{"compound": "Hf3PdAg2", "space_group": "P4/mmm", "method": "DFT (PBEsol)", "remark": "without LO-TO splitting", "highest optical phonon frequency at Γ [cm-1]": 136}
{"compound": "Pt4Ag", "space_group": "I4/m", "system": "same cell size and shape as Pt4Cu", "method": "HSE06 hybrid DFT", "calculated VBM–CBM gap [eV]": 0.00}
{"compound": "TiMo3Ga2C2", "space_group": "P3m1", "method": "SevenNet-l3i5 (machine-learned potential)", "V/N [Å³ per atom]": 13.5}
{"compound": "TlPbBr3", "space_group": "R3c", "method": "r2SCAN meta-GGA", "ΔE_f [eV/atom]": -1.13}
{"compound": "K2BiIO6", "space_group": "Fm-3m", "method": "RPA@r2SCAN", "ΔE_f [eV/atom]": -1.19}
{"compound": "CrNi2Ag", "space_group": "P4/mmm", "system": "at a pressure of 2.5 GPa", "method": "r2SCAN meta-GGA", "wavenumber of the lowest-lying optical phonon at the Brillouin zone centre (negative if imaginary) [cm-1]": 104.1}
{"compound": "Al4GaN5", "space_group": "R-3m", "method": "PET-MAD-S 1.6 (machine-learned potential)", "remark": "without LO-TO splitting", "highest optical phonon frequency at Γ [cm-1]": 822}
{"compound": "Rb2PdCd2Cl8", "space_group": "C2/m", "method": "DFT (PBEsol)", "remark": "doubtful", "m_e* [mₑ]": 2.85}